Compound  Space group  Case  Functional  γ_surf [J/m2]
Ca2 O6 Re1 Ti1  P2_1/c  (201) surface  r2SCAN  1.54
Al9 Fe2  P2_1/c  (111) surface  r2SCAN  1.31
ordered Ge0.5Si0.5S2  I-4  (112) surface  r2SCAN  0.62
CdZnGe2As4  I-42m  (001) surface  r2SCAN+rVV10  0.71
Ga1 Li1 Mn2  Fm-3m  (100) surface  r2SCAN  1.49
C1 O1 Te1 Th2  Cccm  (100) surface  r2SCAN+rVV10  0.88
Cr6Co3NiSi2C2  Pmm2  (101) surface  r2SCAN  2.23
C1 Co2 Cr3 Si1  Fd-3m  (100) surface  r2SCAN  2.83
B4 C3 Ta2 Ti1 W2  P-6m2  (10-13) surface  PBEsol  3.48
Cl4 Rb2 S1  I4/mmm  (111) surface  r2SCAN+rVV10  0.23
MoMn  Fd-3m  (211) surface  r2SCAN  2.54
cyanogen chloride  Pmmn  (130) surface  r2SCAN  0.04